Calculated properties

Task: estimate the AM05 result for monoclinic Zn₄SSeTe₂ (Pm).
Answer: calculated band gap 1.16 eV